Calculated properties

crystal; space group; case; theory; remark; result
reaction AlH2* + CuCl* → AlH2Cl* + Cu* on Cu(111); -; -; harmonic transition-state theory on optB88-vdW//rev-vdW-DF2; "the same calculation in rev-vdW-DF2 missed its lab check on barriers; the saddle is only one stage's, and another may be higher; a lower minimum lies just before the saddle; DFT didn't follow the whole path"; "log10 of the forward rate constant in site⁻¹ s⁻¹ at 200 °C and unit coverages 13.0; log10 of the forward rate constant in site⁻¹ s⁻¹ at 300 °C and unit coverages 13.1; log10 of the forward rate constant in site⁻¹ s⁻¹ at 400 °C and unit coverages 13.1"
RuAl; Pm-3m; (3 3 -1)-oriented surface, unreconstructed vicinal with (110) terraces, minimum-energy edge termination in PBEsol with chemical potentials halfway between their limits, least coordinated site 7-coordinate Al, 0.5 extra Al per repeat compared with bulk and terraces; LDA on rescaled PBEsol geometries; not checked against measurements; electron work function 4.87 eV
HfZrO₄; Cmmm; hydrogen replacing oxygen (H_O), site 4g, first coordination shell of 1 Hf and 2 Zr, d_avg = 2.10 Å; HSE06; this charge state isn't settled; "nearest-neighbor H-Zr distance (charge state -2) 2.03 Å; H dopant offset from the lattice site at q = -2 0.49 Å; nearest-neighbor H-Zr distance (charge state -3) 2.01 Å; H dopant offset from the lattice site at q = -3 0.70 Å"
the gas-phase ligand exchange WF6 + AlH3 → WHF5 + AlH2F; -; -; r²SCAN-D4//ωB97X-D3(BJ); not checked against measurements; TS enthalpy at 298 K relative to separated reactants (singlet pathway, step 2 of 2) -54.8 kJ/mol
diffusion of the Sc self-interstitial along the coincidence interface of Al3Sc(111) with Ti-terminated TiN(111); -; 1:4 lattice match, 0° rotation, strains of -3.4% and -3.4% in TiN; r²SCAN; "this method missed its lab check; an idealized interface; a path might leave an antisite behind; may depend on the cell's width"; "migration barrier Em, [10-1] direction 0.92 eV; migration barrier Em, [-12-1] direction 0.92 eV"
2H-WSe₂; -; antimony replacing tungsten (Sb_W); DD-RSH-CAM; "a charge may not be stable; this method missed its lab check"; minimum stable charge state -2 e
interstitial O in the Ru(0001) subsurface; -; 1.7 O atoms/nm², lowest-energy site 2.15–4.3 Å below the surface; rev-vdW-DF2; -; "h_O above the clean-surface top atomic plane -2.68 Å; shortest O–Ru distance 1.88 Å; q_Bader(O) -0.91 e"
InGaZnO4; P2/m; Ga on Zn's site next to N on O's site, Ga and Zn ordered in rows, charge +1, spin 1/2, on the O site with 2 Ga and 2 Zn at a mean 2.03 Å, about Cs symmetry, nucleus: In with 6 O at 2.14 to 2.22 Å, 3.22 Å from the atom with the most spin; r²SCAN on HSE06 geometries; the isotropic part lacks core polarization; "¹¹⁵In isotropic hyperfine constant -17.3 MHz; anisotropic ¹¹⁵In hyperfine interaction constant b (A∥ = a + 2b) -0.39 MHz"
aq. HO₂⁻ oxidation of SiHF₂-SiH₃ (Si-Si bond, Si cluster model); -; 3 additional explicit water molecules, 1 M etchant, stepwise oxidation; B3LYP-D4/C-PCM; "this method missed its lab check; another path, with a much lower barrier, may be taken instead"; Gibbs free energy rise ΔG (25 °C, between the two barrier-defining points of ωB97M-V) 27.2 kJ/mol
non-crystalline In–Ga–Zn oxide with [In]:[Ga]:[Zn] = 2:1:1; -; "O atom (neighbours Ga at 2.01 Å (which has 4 O), In at 2.14 Å (6 O), In at 2.23 Å (5 O), In at 2.35 Å (6 O); 2.87 Å from the defect) at an O vacancy (charge +1; the missing O was bonded to 1 In, 1 Ga and 1 Zn; nearest metals Ga at 1.8 Å, In at 2.3 Å, Zn at 2.6 Å, Ga at 3.4 Å and Zn at 3.5 Å)"; r²SCAN; "not checked against measurements; a learned potential made the glass; it may ionize in a larger cell; this form is never the stable one in HSE06"; "Fermi contact coupling A_iso of ¹⁷O -60.0 MHz; principal ¹⁷O hyperfine coupling constant of smallest magnitude -52.7 MHz; intermediate-magnitude principal value of the ¹⁷O hyperfine tensor -52.9 MHz; largest-magnitude ¹⁷O A-tensor principal component -74.4 MHz"
gaseous TeH(SiMe3); -; name: hydrido(trimethylsilyl)tellurium; ωB97M-V//ωB97X-D3(BJ); not checked against measurements; "vertical ionization energy 8.15 eV; adiabatic ionization energy 7.90 eV"
TaCl₅···HCOOH precursor complex on the gas-phase protolysis pathway to Ta(HCOO)Cl₄ + HCl; -; spin singlet; PW6B95-D3(BJ)//ωB97X-D3(BJ); not checked against measurements; enthalpy minus the summed enthalpies of the isolated reactants, all at 298 K -81.2 kJ/mol
baddeleyite-type HfO₂; -; hydrogen–titanium defect pair (Hᵢ–Ti_Hf), q = +1, point group C1; PBEsol at r²SCAN's lattice; -; "H-O bond distance at the defect site 0.991 Å; d(H···O) from the defect H to the closest acceptor it faces 2.056 Å"
layered hexagonal (held flat) Al0.67Sc0.33N with Ti on 6.25% of the cation sites and compensating vacancies on 2.08% of the cation sites; -; stress-free, one quasi-random Al28Sc16Ti3N48 cell; PBEsol; not checked against measurements; "a-axis length 3.450 Å; cell length c 4.273 Å"
a-In-Zn-O (cation ratio In:Zn = 1:2); -; "O atom (bonded to 3 In and 1 Zn; 3.92 Å from the defect) at interstitial H (charge +1; as a hydroxyl; nearest metals Zn at 2.3 Å, In at 2.6 Å, In at 2.8 Å, In at 2.9 Å and Zn at 3.2 Å)"; r²SCAN; "such values missed their lab check; a learned potential made the glass"; "¹⁷O QCC (C_Q) -2.86 MHz; ηQ 0.34"
the aqueous cleavage of the Si-N bond of SiH(OH)2-NHSiH3 (a cluster model of silicon nitride) by water; -; 3 further explicit waters, in pure water, direct path with no adduct; LC-ωPBE-D3(BJ)/SMD//B3LYP-D4; this method missed its lab check; "Gibbs free energy of association of the separated reactants into the reactant complex at 25 °C 15.2 kJ/mol; Gibbs energy at 25 °C of the activated complex (formation of Si–O, rupture of Si–N, 3 hydrogen transfers) taking the separated reactants as zero 83.0 kJ/mol; free energy of the product complex with respect to the isolated reactants at 25 °C -15.1 kJ/mol"
cubic BAs; F-43m; C on B's site; DD-RSH-CAM; this method missed its lab check on levels; "zero-phonon line energy E_ZPL for capture of a hole by the defect with charge 0 1.47 eV; Franck–Condon shift for hole capture at charge 0 0.08 eV; emission peak energy for radiative hole capture in charge state 0 1.39 eV; PL band width W(300 K) for hole capture by the 0 state 0.15 eV"
amorphous phase of Hf₂Si₂O₅N₂; -; reaction Hf-N + HF → Hf-F + H-N of one molecule with one Hf-N bond, at one 2.12 Å bond picked for a low product, with the attacked Hf bonded to 3 N and 3 O, and the leaving N to 2 Si and 1 Hf at angles of 121° and 123° to the bond; PBE0-D3(BJ) on r²SCAN+rVV10 geometries; "a learned potential made the glass; the molecule splits at another bond first; the attacked bond doesn't fully break"; computed product-state energy gap of the cell at the Gamma point 4.87 eV
the gas-phase addition WO2Cl2 + NH3 → WO(NH2)(OH)Cl2; -; -; PW6B95-D3(BJ)//ωB97X-D3(BJ); not checked against measurements; 298 K activation enthalpy for the singlet channel measured from the separated-reactant asymptote 70.0 kJ/mol
the gas-phase reaction AlH(CH3)I → Al(CH3) + HI; -; -; optB88-vdW//PBE0-D3(BJ); the same calculation in ωB97M-V missed its lab check; molar enthalpy of reaction at 298 K 247.9 kJ/mol
single magnesium adatom on suspended monolayer GaS without defects; -; -; rev-vdW-DF2 on r²SCAN+rVV10 geometries; the same calculation in r2SCAN+rVV10 missed its lab check; "adsorption energy at the most stable site, relative to the isolated atom (positive = bound) 0.17 eV; transition-state energy relative to the isolated atom, for passage through the sheet 1.91 eV"
wurtzite GaN; P63mc; Sb on Ga's site, net spin 1 μB at charge +1 and 0 μB at charge 0; HSE06; -; "(+1/0) charge transition level above the VBM 2.74 eV; (+1/0) charge transition level below the CBM 0.48 eV"
wurtzite AlN; P63mc; C on N's site next to a vacancy of Al, charge -1, spin 1/2, about Cs symmetry, nucleus: Al with 3 N at 1.87 to 1.92 Å and 1 C at 1.94 Å, 3.12 Å from the atom with the most spin; DD-PBE0 on HSE06 geometries; this charge is never the stable one; "²⁷Al CQ 5.56 MHz; net spin within the atom's Voronoi cell 0.000 electrons"
TaI₄ + SiH₃I abstraction channel of the gas-phase TaI₅ + SiH₃ reaction; -; -; ωB97M-V//ωB97X-D3(BJ); "this method missed its lab check on transition metals' reaction enthalpies; strong spin-orbit coupling is left out"; "enthalpy change from reactants to products at 298 K -156.4 kJ/mol; reaction Gibbs energy ΔrG at 100 °C and 1 bar -164.5 kJ/mol; reaction Gibbs energy ΔrG at 200 °C and 1 bar -166.8 kJ/mol; reaction Gibbs energy ΔrG at 300 °C and 1 bar -169.1 kJ/mol; reaction Gibbs energy ΔrG at 400 °C and 1 bar -171.3 kJ/mol"